Formula  System  Functional  Remark  Substitution energy relative to the clean slab, per O replaced by NH, with NH3 as reactant and H2O as by-product (negative if exothermic) [eV]
isolated slab with 8 metal-atom layers built from bulk P42/nmc HfO2 in the (112) orientation  planes indexed using lattice constants 3.6, 3.6, 5.2 Å, surface oxygen replaced by NH, 3 on each face of the 36 Å² cell  r2SCAN+rVV10  not checked against measurements; the bare film is only metastable  0.794